DFT results

1. wurtzite AlN with Si on 6.25% of the cation sites and compensating vacancies on 2.08% of the cation sites, (0001) film at -1% biaxial strain, one quasi-random Al44Si3N48 cell, single domain: r²SCAN (remark: not checked against measurements) stress-form piezoelectric constant (e33) 1.29 C/m², stress-form piezoelectric constant (e31) -0.62 C/m², stress-form piezoelectric constant (e15) -0.38 C/m², e31,f -0.95 C/m²
2. polar orthorhombic (Pca21) HfO2 with Y on 6.25% of the cation sites and Nb on 6.25% of the cation sites, (001) film at -2% biaxial strain, one quasi-random Hf28Y2Nb2O64 cell, single domain, axis 1 the long one and 3 along the polarization as counted from fluorite: r²SCAN (remark: not checked against measurements) stress-form piezoelectric constant (e33) -0.65 C/m², stress-form piezoelectric constant (e31) -1.10 C/m², stress-form piezoelectric constant (e32) -1.48 C/m², stress-form piezoelectric constant (e15) -0.06 C/m², stress-form piezoelectric constant (e24) 0.84 C/m²
3. polar orthorhombic HfO₂ (space group 29) with cation-site Ba at 9.38% and compensating O vacancies on 4.69% of the O sublattice, zero stress, single Hf₂₉Ba₃O₆₁ SQS, single domain, axis 1 ∥ long axis, axis 3 ∥ P (fluorite reference): LDA (remark: not checked against measurements; a more distorted form of the stress-free polar phase is lower) stress-form piezoelectric constant (e33) -1.65 C/m², stress-form piezoelectric constant (e31) -1.27 C/m², stress-form piezoelectric constant (e32) -1.62 C/m², stress-form piezoelectric constant (e15) -0.13 C/m², stress-form piezoelectric constant (e24) 0.41 C/m²
4. polar orthorhombic (Pca21) ZrO2 with Mg on 3.12% of the cation sites and compensating vacancies on 1.56% of the O sites, (111) film at +2% biaxial strain, one quasi-random Zr31MgO63 cell, single domain, axis 1 the long one and 3 along the polarization as counted from fluorite: r²SCAN (remark: not checked against measurements) stress-form piezoelectric constant (e33) -1.28 C/m², stress-form piezoelectric constant (e31) -2.70 C/m², stress-form piezoelectric constant (e32) -2.05 C/m², stress-form piezoelectric constant (e15) -0.40 C/m², stress-form piezoelectric constant (e24) 0.74 C/m²
5. polar orthorhombic (Pca21) HfO2 with Ta on 12.5% of the cation sites and N on 6.25% of the anion sites, stress-free, one quasi-random Hf28Ta4O60N4 cell, single domain, axis 1 the long one and 3 along the polarization as counted from fluorite: HSE (remark: not checked against measurements) stress-form piezoelectric constant (e33) -1.16 C/m², stress-form piezoelectric constant (e31) -2.21 C/m², stress-form piezoelectric constant (e32) -1.52 C/m², stress-form piezoelectric constant (e15) -0.41 C/m², stress-form piezoelectric constant (e24) 0.60 C/m²
6. wurtzite GaN with Sc on 41.7% of the cation sites, stress-free, one quasi-random Ga28Sc20N48 cell, single domain: HSE (remark: not checked against measurements) stress-form piezoelectric constant (e33) 1.87 C/m², stress-form piezoelectric constant (e31) -0.54 C/m², stress-form piezoelectric constant (e15) -0.22 C/m², e31,f -1.66 C/m²
7. polar orthorhombic (Pca21) HfO2 with Sc on 6.25% of the cation sites and Ta on 6.25% of the cation sites, stress-free, one quasi-random Hf28Sc2Ta2O64 cell, single domain, axis 1 the long one and 3 along the polarization as counted from fluorite: GGA-PBEsol (remark: not checked against measurements) stress-form piezoelectric constant (e33) -1.32 C/m², stress-form piezoelectric constant (e31) -1.66 C/m², stress-form piezoelectric constant (e32) -1.43 C/m², stress-form piezoelectric constant (e15) -0.26 C/m², stress-form piezoelectric constant (e24) 0.69 C/m²
8. wz-AlN with a cation-site Sc concentration of 27.1%, unstressed single-domain crystal, disorder represented by a single Al₃₅Sc₁₃N₄₈ quasirandom cell: r²SCAN stress-form piezoelectric constant (e33) 2.16 C/m², stress-form piezoelectric constant (e31) -0.69 C/m², stress-form piezoelectric constant (e15) -0.25 C/m², e31,f -1.83 C/m²
9. wz-Ga₀.₇₅Sc₀.₂₅N with a cation-site Al concentration of 33.3%, unstressed single-domain crystal, disorder represented by a single Ga₂₀Al₁₆Sc₁₂N₄₈ quasirandom cell: LDA (remark: not checked against measurements) stress-form piezoelectric constant (e33) 1.96 C/m², stress-form piezoelectric constant (e31) -0.64 C/m², stress-form piezoelectric constant (e15) -0.30 C/m², e31,f -1.63 C/m²
10. calcium- and zirconium-codoped wurtzite GaN, with 8.33% and 8.33% of cation sites occupied, respectively, (0001) layer biaxially strained by -2%, one quasi-random Ga₄₀Ca₄Zr₄N₄₈ structure, one polar domain: GGA-PBEsol (remark: not checked against measurements) stress-form piezoelectric constant (e33) 0.73 C/m², stress-form piezoelectric constant (e31) -0.60 C/m², stress-form piezoelectric constant (e15) -0.44 C/m², e31,f -0.86 C/m²
11. zinc- and titanium-codoped wurtzite AlN, with 16.7% and 16.7% of cation sites occupied, respectively, (0001) layer biaxially strained by -1%, one quasi-random Al₃₂Zn₈Ti₈N₄₈ structure, one polar domain: GGA-PBEsol (remark: not checked against measurements) stress-form piezoelectric constant (e33) 1.42 C/m², stress-form piezoelectric constant (e31) -0.64 C/m², stress-form piezoelectric constant (e15) -0.32 C/m², e31,f -1.22 C/m²
12. wurtzite Al0.67Sc0.33N with La on 16.7% of the cation sites, (0001) film at 0% biaxial strain, one quasi-random Al24Sc16La8N48 cell, single domain: r²SCAN (remark: not checked against measurements) stress-form piezoelectric constant (e33) 2.02 C/m², stress-form piezoelectric constant (e31) -0.70 C/m², stress-form piezoelectric constant (e15) -0.48 C/m², e31,f -1.85 C/m²
13. w-Al₀.₇₅Sc₀.₂₅N with 6.25% Si and 2.08% compensating vacancies on the cation sublattice, (0001) layer biaxially strained by +2%, one quasi-random Al₃₂Sc₁₂Si₃N₄₈ structure, one polar domain: r²SCAN+rVV10 (remark: not checked against measurements) stress-form piezoelectric constant (e33) 2.85 C/m², stress-form piezoelectric constant (e31) -0.50 C/m², stress-form piezoelectric constant (e15) -0.13 C/m², e31,f -2.21 C/m²
14. Ge-doped polar orthorhombic Hf₀.₅Zr₀.₅O₂ (Pca2₁) with Ge on 6.25% of cation sites, (111) layer strained biaxially by -2%, random alloy modelled by a single Hf₁₅Zr₁₅Ge₂O₆₄ SQS, no domain walls, long axis as 1 and polarization direction as 3, fluorite taken as the nonpolar reference: r²SCAN (remark: not checked against measurements) stress-form piezoelectric constant (e33) -2.25 C/m², stress-form piezoelectric constant (e31) -2.43 C/m², stress-form piezoelectric constant (e32) -2.24 C/m², stress-form piezoelectric constant (e15) -0.41 C/m², stress-form piezoelectric constant (e24) 0.99 C/m²
15. Ge-doped polar orthorhombic (Pca2_1) Hf₀.₅Zr₀.₅O₂ with Ge on 6.25% of the cation sites and uncompensated vacancies on 1.56% of the O sites, zero stress, single Hf₁₅Zr₁₅Ge₂O₆₃ SQS, single domain, axis 1 ∥ long axis, axis 3 ∥ P (fluorite reference): GGA-PBEsol (remark: not checked against measurements) stress-form piezoelectric constant (e33) -1.59 C/m², stress-form piezoelectric constant (e31) -1.61 C/m², stress-form piezoelectric constant (e32) -1.57 C/m², stress-form piezoelectric constant (e15) -0.53 C/m², stress-form piezoelectric constant (e24) 0.89 C/m²
16. polar orthorhombic HfO₂ (space group 29) with cation-site Mg at 3.12% and compensating O vacancies on 1.56% of the O sublattice, (111) layer strained biaxially by +2%, random alloy modelled by a single Hf₃₁MgO₆₃ SQS, no domain walls, long axis as 1 and polarization direction as 3, fluorite taken as the nonpolar reference: LDA (remark: not checked against measurements) stress-form piezoelectric constant (e33) -1.17 C/m², stress-form piezoelectric constant (e31) -1.56 C/m², stress-form piezoelectric constant (e32) -1.39 C/m², stress-form piezoelectric constant (e15) -0.23 C/m², stress-form piezoelectric constant (e24) 0.77 C/m²